DFT results

DD-PBE0 on HSE06 geometries gives Fe on Ga's site in β-Ga2O3 (C2/m) (charge -1, spin 2, on the Ga site with 6 O at a mean 2.00 Å, about Cs symmetry) a total spin population on the Fe atoms of 3.71 electrons, a total spin population on the Ga atoms of 0.02 electrons and a total spin population on the O atoms of 0.28 electrons.